First-principles data

The initial uptake of bis(ethylcyclopentadienyl)ruthenium after the inhibitor aniline (100 Pa; a full layer wherever it stays) on uncovered Ru(0001) compared with a SiOCH surrogate, methylated amorphous SiO2 carrying 2.8 Si-bound CH3 and 1.4 OH per nm² (precursor pressure of 10 Pa) was studied in transition-state theory on optB88-vdW//r²SCAN+rVV10 (no better than guessing on published processes) (remark: r2SCAN+rVV10 missed its lab check on sticking probabilities; first steps on ideal surfaces, not a film's selectivity; one patch of a glass that a learned potential made; the limits are for a further step that takes 1 s or no time; the slab may have a lower form; this approach missed its lab check on selectivity; uptake on Ru(0001) may be too high; uptake on SiOCH is rough), where its lower limit of log10 of the uptake rate on Ru(0001) over that on SiOCH (150 °C) equals 14.4 and its upper limit of log10 of the uptake rate on Ru(0001) over that on SiOCH (150 °C) equals 18.1.